Computed values

diamond cubic Si, Au substitutional, net charge +1, S = 1 spin state, roughly Cs-symmetric by r²SCAN on HSE06 geometries (remark: the ground state is unsure) -> combined contribution of all gold atoms to the net spin magnetisation 0.32 electrons, combined contribution of all silicon atoms to the net spin magnetisation 1.68 electrons
W((CH3)3CN)(N(CH3)2) adsorbed on Si-terminated tetragonal WSi2(112) by rev-vdW-DF2 -> sum of net atomic Bader charges over the adsorbate -0.26 e, work function shift on adsorption at 1 adsorbate per 1.24 nm² -0.90 eV, highest harmonic vibrational frequency of the adsorbate 3023 cm^-1
hydroxylated α-Al2O3(0001) slab carrying 15.3 bridging OH groups per square nanometer of surface, N atom (in C4H12NSi; bonded to H, C and Si; accepting an H bond from O) of the adsorbed product of the step O-H* + SiH2(NHtBu)2 → O-SiH2(NHtBu)* + tBuNH2, adsorbate coverage of 0.73 per nm² by r²SCAN ΔSCF on r²SCAN+rVV10 geometries (remark: not checked against measurements; the product may have lower forms) -> core-level N 1s binding-energy shift (relative to N bonded to H, C and Si in gaseous SiH2(NHtBu)2) -0.86 eV, initial-state part of the N 1s shift (relative to N bonded to H, C and Si in gaseous SiH2(NHtBu)2) -0.04 eV, final-state (screening) part of the N 1s shift (relative to N bonded to H, C and Si in gaseous SiH2(NHtBu)2) -0.82 eV
TiSi2 (Fddd), Ge on Si's site at the stacking fault on (001), with a shift of 1/4[110], axes b < a < c by r2SCAN meta-GGA (remark: not checked against measurements) -> segregation energy at the site closest to the fault plane (negative = bound) -0.023 eV
equilibrium in water between reactants [GeF2(OH)3]⁻ + HF and products [GeF3(OH)2]⁻ + H2O by PBE0-D3(BJ)/SMD//B3LYP-D4 with no outer waters (remark: not checked against measurements, and ωB97M-V/SMD's mean absolute error on binding constants is 8.1 log units) -> decimal logarithm of the equilibrium constant K at 25 °C 5.5
HBr adsorbed on Si-terminated Mo3Si(110) by detailed balance with unit sticking on r²SCAN+rVV10//rev-vdW-DF2 (remark: the same calculation in rev-vdW-DF2 missed its lab check on binding energies; some starts fell apart, so it may be short-lived) -> log₁₀ of the desorption rate coefficient in s⁻¹ at 200 °C 10.9, log₁₀ of the desorption rate coefficient in s⁻¹ at 300 °C 11.5, log₁₀ of the desorption rate coefficient in s⁻¹ at 400 °C 11.9
4H-SiC, defect pair of Si-site B and a vacancy on the C sublattice, lowest-energy configuration for each charge state by r2SCAN meta-GGA (remark: not checked against measurements) -> algebraically smallest eigenvalue of Pij, the elastic dipole tensor, in the 0 charge state (positive if the crystal expands) -21.3 eV, middle principal value of the elastic dipole tensor Pij at q = 0 (positive = expands the crystal) -6.1 eV, maximum eigenvalue of the elastic dipole tensor Pij for q = 0 (positive = expansive) 0.5 eV
gaseous CH2=CMeCOOMe, name: methyl methacrylate by CCSD(T)//ωB97X-D3(BJ) (remark: the ion is at best metastable) -> EA_ad -0.22 eV
amorphous ternary oxide containing indium and gallium in a mole ratio of 1 to 1, O atom (bonded to 1 In and 2 Ga; to 2 In and 2 Ga without the defect; 3.41 Å from the defect) at interstitial H (charge -1; as a hydroxyl; nearest metals In at 2.6 Å, In at 2.7 Å, Ga at 2.8 Å, In at 2.8 Å and In at 3.0 Å) by r2SCAN meta-GGA (remark: not checked against measurements; a learned potential made the glass; the structure isn't a minimum in HSE06; metals trap two of the electrons, and in HSE06 such forms are almost never as stable as charge +1; includes a lasting rearrangement of the glass; without the cell's charged background, about 0.2 eV higher per unit of positive charge; with the core hole its sign may differ) -> initial-state chemical shift of the O 1s binding energy from its mean in the defect-free film -0.47 eV, defect-induced initial-state shift in the O 1s binding energy of the same atom -0.32 eV
zinc-blende BP (F-43m), Sn on P's site, charge -1, no free-carrier scattering, 1e20 defects/cm³ by PBEsol (partly with r²SCAN force constants) + T-matrix and Boltzmann transport (remark: the same calculation in r2SCAN missed its lab check on dopants that give free carriers) -> average mass-only phonon-defect scattering rate at 1.5 THz 0.36 ns⁻¹, average mass-only phonon-defect scattering rate at 2 THz 1.4 ns⁻¹, average mass-only phonon-defect scattering rate at 3 THz 13 ns⁻¹, average mass-only phonon-defect scattering rate at 4 THz 130 ns⁻¹, average mass-only phonon-defect scattering rate at 6 THz 120 ns⁻¹, average mass-only phonon-defect scattering rate at 8 THz 72 ns⁻¹
intermediate in the gas-phase ligand-exchange reaction TaF5 + Al(CH3)3 → Ta(CH3)F4 + Al(CH3)2F, singlet, both breaking and forming bonds present by ωB97X-D3(BJ) -> entropy relative to the separated reactants at 298 K and 1 bar -175.8 J/(mol K), q_Hirshfeld (first reactant fragment) -0.10 e
initially clean (100) surface of MgO after 2.8 O per nm² have each been replaced by 2 Br, A = 1.41 nm² per surface cell by r²SCAN+rVV10 (remark: a rebuilt layer, which a real surface needn't reach) -> Bader charge before modification (mean), lifted surface Mg bonded to 3 added Br 1.74 e, mean q_Bader(Mg) after modification, lifted surface Mg bonded to 3 added Br atoms 1.69 e
Ca5Ir (#62), DFT-r2SCAN optimised structure, c0 < a0 < b0 by PBEsol + Boltzmann transport with a constant relaxation time (remark: the same calculation in r2SCAN missed its lab check on Hall coefficients for a constant mean free path) -> ordinary Hall coefficient for B ∥ a and ωcτ ≪ 1 at 295 K (RH < 0 for electrons) -8.50 ×10⁻¹⁰ m³/C, ordinary Hall coefficient R0 at 295 K in a weak field parallel to b (negative for electron-like carriers) -2.90 ×10⁻¹⁰ m³/C, low-field ordinary Hall coeff. (295 K, B ∥ c, n-type negative) -5.83 ×10⁻¹⁰ m³/C, direction-averaged ordinary low-field Hall coefficient RH at 295 K (negative for electrons) -5.74 ×10⁻¹⁰ m³/C
low-cristobalite SiO2(101) with 4.9 single silanol groups per square nanometre, reaction O-Zr(C5H5)(NMe2)2* → O-ZrH(C5H5)(NMe2)* + MeN=CH2 (β-hydride elimination; following O-H* + ZrCp(NMe2)3 → O-Zr(C5H5)(NMe2)2* + HNMe2; the grafted Zr is bonded to one O of the surface), lateral cell area of 1.63 nm² by ωB97M-V//r²SCAN+rVV10 (remark: not checked against measurements) -> energy change of reaction, final state = separated products 2.30 eV, ΔE_rxn (separated products, best site found) 2.24 eV, pre-desorption reaction energy (to adsorbed products) 1.65 eV, energy cost of desorbing the gaseous product from the surface 0.65 eV
β-Si3N4 (#176), defect pair of Si-site Al and O at an interstitial site, charge +1, spin 1, about C1 symmetry, nucleus: Si with 4 N at 1.71 to 1.78 Å, 1.78 Å from the atom with the most spin by PBEsol on HSE06 geometries -> net spin within the atom's Voronoi cell 0.001 electrons
gas-phase negative ion formation via e⁻ + ScF3 → ScF2 + F⁻ by ωB97M-V//ωB97X-D3(BJ) (remark: not checked against measurements) -> thermodynamic threshold (T = 0 K) 3.44 eV